substitutional W at a lattice site 3.9 Å below the stepped Ru(10$\bar{1}$5) surface by BEEF-vdW on rescaled rev-vdW-DF2 geometries (remark: the same calculation in rev-vdW-DF2 missed its lab check on pure metals) => reaction energy ΔE for host + W(s) → W-substituted host + Ru(s) -0.34 eV
Ta in place of one Si atom 2.7 Å below the Si-terminated hexagonal MoSi2(10-11) surface by r²SCAN+rVV10 on rescaled rev-vdW-DF2 geometries (remark: the same calculation in rev-vdW-DF2 missed its lab check on pure metals) => reaction energy ΔE for host + Ta(s) → Ta-substituted host + Si(s) 1.29 eV, impurity segregation energy, E(this site) − E(same site type 4.5 Å deep) -0.47 eV
Hf in place of one Si atom in the top plane of the Si-terminated C54-TiSi2(111) surface, axes a < b < c, Hf relaxes off the site by BEEF-vdW on rescaled rev-vdW-DF2 geometries (remark: the same calculation in rev-vdW-DF2 missed its lab check on pure metals; the clean surface is partly reconstructed) => reaction energy ΔE for host + Hf(s) → Hf-substituted host + Si(s) 1.16 eV, impurity segregation energy, E(this site) − E(same site type 4.4 Å deep) -0.09 eV
silicon incorporated substitutionally at one lattice site 4.0 Å into ferromagnetic nickel from its (111) surface by r²SCAN+rVV10 on rescaled rev-vdW-DF2 geometries (remark: the same calculation in rev-vdW-DF2 missed its lab check on pure metals) => reaction energy for substituting Si for Ni, consuming solid Si and forming ferromagnetic solid Ni -1.54 eV
Zr in place of one Si atom 1.4 Å below the Si-terminated NiSi2(111) surface by RPBE on rescaled rev-vdW-DF2 geometries (remark: the same calculation in rev-vdW-DF2 missed its lab check on pure metals; a host atom moved far off its site) => reaction energy ΔE for host + Zr(s) → Zr-substituted host + Si(s) 0.36 eV, impurity segregation energy, E(this site) − E(same site type 4.6 Å deep) 0.23 eV
I substituting for one W atom in the first layer of the W(110) surface, iodine relaxes away from the ideal site by rev-vdW-DF2 (remark: this method missed its lab check on pure metals) => energy to replace one tungsten atom with iodine, referred to gaseous HI less half a molecule of H$_2$ and to solid tungsten -1.29 eV, impurity segregation energy, E(this site) − E(same site type 4.4 Å deep) -5.89 eV
N in place of one Si atom 1.4 Å below the Si-terminated MnP-type RhSi(011) surface, axes b < a < c, N relaxes off the site by rev-vdW-DF2 (remark: this method missed its lab check on pure metals) => substitution energy E$_{sub}$ with NH$_3$ gas minus 3/2 H$_2$ as the N reservoir and solid Si as the Si reservoir 3.90 eV, impurity segregation energy, E(this site) − E(same site type 4.2 Å deep) -0.73 eV
Rh in place of one Al atom in the top plane of the Al/Ir-terminated IrAl(110) surface by rev-vdW-DF2 (remark: this method missed its lab check on pure metals) => reaction energy ΔE for host + Rh(s) → Rh-substituted host + Al(s) 2.69 eV, impurity segregation energy, E(this site) − E(same site type 4.4 Å deep) -0.69 eV
Zn in place of one Al atom 4.3 Å below the Al/Rh-terminated RhAl(110) surface by rev-vdW-DF2 (remark: this method missed its lab check on pure metals) => reaction energy ΔE for host + Zn(s) → Zn-substituted host + Al(s) 1.11 eV
substitutional N at a site 4.4 Å below the Ir(111) surface, nitrogen relaxes away from the ideal site by BEEF-vdW on rescaled rev-vdW-DF2 geometries (remark: the same calculation in rev-vdW-DF2 missed its lab check on pure metals) => substitution energy E$_{sub}$ with NH$_3$ gas minus 3/2 H$_2$ as the N reservoir and solid Ir as the Ir reservoir 4.54 eV
Ta in place of one Al atom 4.2 Å below the Al/Ni-terminated NiAl(110) surface by BEEF-vdW on rescaled rev-vdW-DF2 geometries (remark: the same calculation in rev-vdW-DF2 missed its lab check on pure metals) => reaction energy ΔE for host + Ta(s) → Ta-substituted host + Al(s) 1.40 eV
substitutional Al at the Si site 3.0 Å below the Co/Si-terminated CoSi(100) surface by BEEF-vdW on rescaled rev-vdW-DF2 geometries (remark: the same calculation in rev-vdW-DF2 missed its lab check on pure metals; the clean slab may be magnetic) => reaction energy ΔE for host + Al(s) → Al-substituted host + Si(s) 0.05 eV